Na3PaO4 (Cmmm) by r²SCAN → V/N 13.9 Å³ per atom
HfPt2Zn (Fm-3m) by r²SCAN → V/N 16.3 Å³ per atom
MgMn3Br8 (R-3m) by r2SCAN+U+rVV10 → V/N 26.9 Å³ per atom
Sc2Co2In (Immm) by r²SCAN → V/N 17.1 Å³ per atom
Ti6ZnSe2 (P-62m) by r²SCAN → V/N 16.0 Å³ per atom
BaSr3Np2N6 (C2/m) by r²SCAN → V/N 17.8 Å³ per atom
BaAg2Bi2O6 (C2/m) by r²SCAN → V/N 20.2 Å³ per atom
Ba2PuZrO6 (Fm-3m) by r²SCAN → V/N 15.9 Å³ per atom
C16H15FN2O4 (P-1) by r2SCAN+rVV10 → V/N 9.7 Å³ per atom
Ba3ZrOs2O9 (P63/mmc) by r²SCAN → V/N 14.0 Å³ per atom
Nb5Pt (Cmmm) by r²SCAN → V/N 17.4 Å³ per atom
K2SeCl8 (C2/m) by r2SCAN+rVV10 → V/N 28.7 Å³ per atom
BiSc3Te2 (Immm) by r2SCAN+rVV10 → V/N 25.7 Å³ per atom
Na2TlInO4 (P2/m) by r²SCAN → V/N 12.9 Å³ per atom
AgInBi (Immm) by r2SCAN+rVV10 → V/N 24.4 Å³ per atom
BaPdPuO6 (P-31c) by r²SCAN → V/N 16.2 Å³ per atom